DFT results

BEEF-vdW gives Cd_Mg in Ca4MgAg5 (P4/mmm) (sublattice concentration 1/4) (remark: doubtful: it includes the strain energy of another functional's geometry) a substitution energy of 0.17 eV.
WC gives Ta_Ti (site 1 of 2) in Ti3GeO8 (P-4m2) (sublattice concentration 1/12) (remark: doubtful: it includes the strain energy of another functional's geometry) a substitution energy of 0.91 eV.